DFT results

Compound  Case  Theory  Remark  Result
Si(110), with one H on each top Si atom  etch step (*Si)(*SiH)2SiH + CF3(g) → (*Si)(*SiH)2Si• + CHF3(g) (CF3• taking H), 1.25 nm² cell  RPBE//r2SCAN+rVV10  not checked against measurements  energy of adsorption before reaction (negative = favourable) 0.10 eV; ΣE(isolated products) − ΣE(isolated reactants) -1.20 eV; ΔE (separated reactants → adsorbed products) -1.14 eV; energy required to desorb the volatile reaction product -0.06 eV
amorphous SiO2 with 4.1 OH per nm²  reaction O-H* + SiH2(NHtBu)2 → O-SiH2(NHtBu)* + tBuNH2 (first ligand exchange), 1.45 nm² cell  ωB97M-V//r2SCAN+rVV10 with a CCSD(T) cluster correction  not checked against measurements; one patch of a glass that a learned potential made  ΔE$_{ads}$ before reaction (negative if bound) -1.27 eV; energy change on going from the separated reactants to the separated products -0.93 eV; ΔE$_{rxn}$ from the separated reactants to the adsorbed products, prior to desorption -1.51 eV; E$_{des}$ (product) 0.58 eV